the Mg₂Er/4H-SiC (000-1) contact was studied in r²SCAN with HSE06 band edges (remark: this method failed its lab check; 4f levels left out), where its E_c − E_F at the interface equals 1.53 eV and its E_F − E_v at the interface equals 1.61 eV. the NbSi₂/GaP (001) contact was studied in r²SCAN with HSE06 band edges (remark: this method failed a lab check: a barrier's change between two contacts on one III–V crystal; this method failed a lab check: a barrier's change between two nitrides or other such compounds on Si or Ge), where its E_c − E_F at the interface equals 1.15 eV and its E_F − E_v at the interface equals 1.09 eV. Within r²SCAN with hybrid band edges, the interface between P₀.₉La₀.₁O₂.₄ and GaN (remark: a learned potential made the glass; this method failed a lab check: barrier for electrons) is found to have a ΔE_c (insulator relative to the semiconductor) of 5.162 eV. Pm-3m NiAl(110) on I4/mmm Sr2TiO4(001) was studied in r²SCAN+rVV10 with HSE06 band edges (remark: this method failed a lab check: a barrier's change between two metals on one substrate), where its E_c − E_F at the interface equals 0.21 eV and its E_F − E_v at the interface equals 3.32 eV.